## ZrVC2 (space group P4/mmm)
r²SCAN results
V/N: 11.1 A^3/atom